formula, symmetry, case, method, remark, result
gaseous Rh(hfac)(C2H4), -, name: (ethylene)(hexafluoroacetylacetonato)rhodium, G0W0@ωB97X-D3(BJ)//ωB97X-D3(BJ), not checked against measurements, "negative of the energy of occupied level 13 relative to vacuum, counted from the highest, degenerate levels grouped 15.3 eV; negative of the energy of occupied level 14 relative to vacuum, counted from the highest, degenerate levels grouped 15.5 eV; negative of the energy of occupied level 15 relative to vacuum, counted from the highest, degenerate levels grouped 16.0 eV; negative of the energy of occupied level 16 relative to vacuum, counted from the highest, degenerate levels grouped 16.0 eV; negative of the energy of occupied level 17 relative to vacuum, counted from the highest, degenerate levels grouped 16.4 eV; negative of the energy of occupied level 18 relative to vacuum, counted from the highest, degenerate levels grouped 16.5 eV"
sphalerite ZnTe, -, "tellurium monovacancy, net spin 1 μB at charge +1 and 0 μB at charge 0", DFT-r2SCAN, one charge is never the lowest (negative U); such values missed their lab check, "Franck–Condon shift dFC in charge state 0, from the geometry of charge state +1 1.30 eV"
"TiSi2(C54)(001), rearranged from the bare surface, at 5.1 adsorbed Br per nm²", -, 1.57 nm² cell, r2SCAN+rVV10, "a rebuilt layer, which a real surface needn't reach", average Bader charge on added Br atoms coordinated to 1 Ti -0.52 e; mean Br-Ti bond length for added Br bonded to 1 Ti 2.390 Å
amorphous-phase GeO2, -, "reaction Ge-O + NH3 → Ge-NH2 + H-O of one molecule with one Ge-O bond, at one 1.76 Å bond picked as typical, with the attacked Ge bonded to O at 1.76, O at 1.76, O at 1.76 and O at 1.77 Å, and the leaving O to 2 Ge at an angle of 126° to the bond", transition-state theory on r2SCAN+rVV10, "not checked against measurements; a learned potential made the glass; other bonds change too; the highest of 2 saddles; includes the molecule's move from another atom, where it may react more easily; a higher saddle may lie on the way; no tunnelling or back reaction", "log₁₀ A (pre-exponential factor A in s⁻¹, with zero-point correction, 25 °C) 14.7; log₁₀ of the elementary-step rate constant in s⁻¹ once the molecule has reached the bond, at 400 °C -0.9; log₁₀ A (pre-exponential factor A in s⁻¹, with zero-point correction, 400 °C) 13.5; log₁₀ of the elementary-step rate constant in s⁻¹ once the molecule has reached the bond, at 900 °C 4.9; log₁₀ A (pre-exponential factor A in s⁻¹, with zero-point correction, 900 °C) 13.2"
uncovered (111) face of In2O3 in its bixbyite form, -, "surface In atom (bonded to 5 O, and to O of the adsorbate; 0.8 Å below the adsorbate-free surface's top heavy atom; one of 2 alike) beside intact adsorbed HCOOH, coverage 0.56 per nm²", PBEsol ΔSCF on r2SCAN+rVV10 geometries, "its calibration, in a metal, may not carry over; at best metastable, as a reacted form is lower; a bond of the surface opens", "EB(In 3d5/2) (adsorbate-free surface E_vac = 0, calibrated to one experimental line) 449.08 eV"
amorphous In-Ga-Zn oxide (In:Ga:Zn = 1:3:6), -, "Ga atom (neighbours O at 1.81, 1.83, 1.86 and 1.91 Å; nearest metal Zn at 2.88 Å), defect-free, quenched sample 5", r2SCAN ΔSCF, not checked against measurements; a learned potential made the glass, Ga 2p core-level shift (CLS) from the mean Ga binding energy in the pristine film 0.19 eV
aqueous H3PO4 etch reaction that breaks the In-O bond of [In(OH)3-OSi(OH)3]⁻ (In-silicate model cluster), -, "3 further explicit waters, etchant at 1 mol/L, a path on which the metal first binds the new group", ωB97M-V/C-PCM//B3LYP-D4, "this method missed its lab check; includes the metal's uptake of water; the metal may hold too few waters; forms with a further bridge, which can be much lower, were left out", "free energy of the pre-reaction complex with respect to the isolated reactants at 25 °C -60.9 kJ mol⁻¹; Gibbs energy of the first transition state relative to the separated reactants (In-O forms and In-O breaks, 25 °C) -56.8 kJ/mol; free energy of intermediate 2, with the bond unbroken and a new non-aqua ligand on the metal centre, relative to the isolated reactants at 25 °C -73.7 kJ mol⁻¹; G_rel of the product complex (25 °C, reference: infinitely separated reactants) -67.8 kJ mol⁻¹"
(0001) surface of LaF3, -, "reaction La(acnac)2* + F* → La vacancy + LaF(acnac)2(g) (acnac = 4-iminopent-2-en-2-olate) at a top La atom (originally bonded to 9 F), 1.33 nm² cell", r2SCAN+rVV10, not checked against measurements; a state may be metastable, etch product desorption energy 5.73 eV
Pt, Fm-3m, "Ar migration by the interstitial mechanism, at rest Ar takes a site of Pt and pushes that atom out, at the highest saddle for diffusion in three dimensions, Ar next to 4 Pt", DFT-r2SCAN, "run without spin, though r2SCAN would give the crystal moments", "ħω of Ar (softer of two modes perpendicular to the path, fixed host) 27 meV; upper local-mode energy ħω_⊥ of argon transverse to the path (frozen host) 43 meV"
diamond (C), -, "complex formed by a nitrogen substitutional and a beryllium substitutional, charge -1, atom: Be with 3 C at 1.64 Å and 1 N at 1.65 Å, part of the defect", r2SCAN ΔSCF, "such values missed their lab check, which had only other elements; one k-point can split like atoms by about 0.3 eV", Be 1s core-level shift with respect to Be_C in the -2 charge state 1.98 eV
(101)-oriented alpha-cristobalite SiO2 with 4.9 Q3 Si-OH surface sites per nm², -, "band of the N-H stretch of NH bonded to N and Ru (one mode per cell) at the reacting site after the step O-Ru(EtCp)* + N2H4 → O-Ru(NHNH2)* + EtCpH (earlier: Ru(EtCp)(dmpd) binds at O-H and loses dmpd as Hdmpd; dmpd = 2,4-dimethylpentadienyl), 1.6 nm² cell", r2SCAN+rVV10, such values missed their lab check in r2SCAN+rVV10; the product may have lower forms, harm. freq. 3373 cm-1; anharmonicity-corrected wavenumber (Morse model) 3197 cm-1; harmonic band position after H → D exchange 2469 cm-1
tetragonal SrTiO3, -, "manganese atom occupying a titanium lattice site, net spin 4 μB at charge -1 and 5 μB at charge -2", DD-r2SCAN, depends on the cell's size; may include a distortion of the host itself; such values missed their lab check, "vertical photoionization energy for electron emission from charge state -2 2.15 eV; vertical transition energy for radiative hole capture, initial charge state -2 1.60 eV"
a-HfO2-coated a-InGa3Zn2O8, -, "O atom (bonded to 1 H at 1.00 Å, 1 Ga at 1.87 Å and 1 In at 2.13 Å; bonded to the added H; 2.5 Å into the amorphous InGa3Zn2O8 from the interface) at a Ga vacancy with added H (charge -2; 3.0 Å into the amorphous InGa3Zn2O8 from the interface) in a stack", HSE06 ΔSCF, atoms' shifts narrowly missed their lab check; one small model of the interface; includes a wider rearrangement of the stack; an unsure alignment, ΔEB(O 1s) referenced to the average line position inside the a-InGa3Zn2O8 layer without the defect 0.78 eV
S at the (20-21)[1-210] symmetric tilt grain boundary in hcp Ru, -, "most stable site, one solute atom per 0.72 nm²", DFT-r2SCAN, -, solute-to-nearest-Ru distance for the S solute 2.41 Å; Bader charge of the S solute -0.63 e; site volume of the S solute from Voronoi tessellation 13.5 Å3
a single S adatom on bare GaN(10-10), -, -, transition-state theory on HSE06//r2SCAN+rVV10 with r2SCAN+rVV10's prefactor, the same calculation in r2SCAN+rVV10 missed its lab check on barriers; assumes that the spin changes freely along the path, hopping rate per path in the easiest direction at 25 °C 3.7e-13 s⁻¹; hopping rate per path in the easiest direction at 100 °C 5.3e-08 s⁻¹; hopping rate per path in the easiest direction at 250 °C 0.041 s⁻¹; hopping rate per path in the easiest direction at 400 °C 75 s⁻¹
zinc blende InP, F-43m, "complex formed by an indium monovacancy and a sulfur atom occupying a phosphorus lattice site, in its lowest form at each charge", DFT-r2SCAN, the spin is unsure, "(−/0) acceptor level above the valence band 0.23 eV; rate of change with pressure of ET − EV for the (0/-1) level -15 meV/GPa; pressure dependence of the (0/-1) level depth below EC, d(EC − ET)/dP 101 meV/GPa"
(111) face of bare gold, -, "ordered monolayer of the carboxylic acid C7H5F9O2 (R-COOH → RCOO* + ½ H2, R = 1H,1H,2H,2H-perfluorohexyl), 3.43 molecules per nm², 1 per cell", rev-vdW-DF2, without the herringbone reconstruction, no. of gauche bonds in tails 0 per cell; mean count of surface attachment bonds 2 per molecule; mean d(O_mol–Au_surf) 2.25 Å
low-density a-InGaZnO4 (ρ = 4.75 g/cm³), -, "O atom (of a hydroxyl; neighbours Ga at 1.94 Å (which has 4 O), Zn at 2.19 Å (4 O), Zn at 2.21 Å (4 O); H at 0.989 Å; 0.99 Å from the defect) at interstitial H (charge +1; as a hydroxyl; nearest metals Ga at 2.4 Å, Ga at 2.6 Å, Zn at 2.7 Å, Zn at 2.9 Å and In at 3.2 Å), 1 eV broadening, energy scale calibrated to ZnO's measured peak", r2SCAN with a full core hole, such values missed their lab check; a learned potential made the glass, rising-edge energy at 0.25 Mb in the O K-edge absorption spectrum 533.75 eV; centroid energy of the O K-edge absorption spectrum between 528 and 548 eV 539.23 eV; location of the 1st of 3 maxima in the O K-edge absorption cross-section 535.3 eV; position of the 2nd of 3 oxygen K-edge absorption peaks 537.9 eV; energy of the 3rd of 3 peaks in the O K-edge XAS spectrum 539.4 eV
alpha-Al2O3, R-3c, "Os on Al's site, charge +3, spin 1, about C1 symmetry, nucleus: O with 1 Os at 1.83 Å and 3 Al at 1.93 to 2.17 Å, 1.83 Å from the atom with the most spin", DD-PBE0 on HSE06 geometries, "the sign means little, as η is near 1", electric quadrupole interaction constant eQV_zz/h of O-17 -2.93 MHz
NiAl, Pm-3m, "in shear on (001) along [100], other stresses relaxed", DFT-r2SCAN, past the first instability in r2SCAN, τ_true(γ = 19.2%) 20.9 GPa; τ_true(γ = 21%) 21.5 GPa; τ_true(γ = 22.3%) 21.6 GPa; τ_true(γ = 24.5%) 21.2 GPa; τ_true(γ = 28%) 20.6 GPa
SiO2/4H-SiC(1-100) stack, -, C atom (bonded to 1 C at 1.73 Å and 3 Si at 1.90 to 2.00 Å; bonded to the added C; 1.2 Å into the 4H-SiC from the interface) at C on Si's site (charge 0; 2.0 Å into the 4H-SiC from the interface) in a stack, PBEsol ΔSCF on HSE06 geometries, atoms' shifts narrowly missed their lab check; one small model of the interface, C 1s core-level shift relative to the mean binding energy inside defect-free 4H-SiC 0.78 eV; ΔE_init(C 1s) relative to the mean binding energy inside defect-free 4H-SiC 0.83 eV; C 1s final-state shift with respect to the mean line in the interior of pristine 4H-SiC -0.05 eV
perovskite BaTiO3 with 1 La_Ba and 1 Na_Ba substitutions in 8 formula units, -, "lowest arrangement found, stress-free, space group Cm, pseudocubic axes a ≤ b ≤ c", DFT-PBEsol, not checked against measurements; includes local shifts around the defects, avg. Ti polar shift ∥ a 0.072 Å; mean polar off-centring of titanium along the b axis 0.095 Å; average Ti polar off-centering along c 0.095 Å
Cl interstitial in amorphous In-Ga-Zn-O (In:Ga:Zn = 1:3:2), -, -, HISS, a learned potential made the glass; not checked against measurements; a lower hop is often missed; one hop doesn't show how mobile it is, "SD of the lowest hop barrier over sites, Cl hopping at charge -1 0.71 eV"
the gas-phase protolysis Pt(CH3)2(cod) + HN(CH3)2 → Pt(N(CH3)2)(CH3)(cod) + CH4, -, "cod: 1,5-cyclooctadiene", PBE0-D3(BJ)//ωB97X-D3(BJ), the same calculation in ωB97M-V missed its lab check on transition metals' reaction enthalpies, enthalpy of reaction at 298 K -3.3 kJ mol⁻¹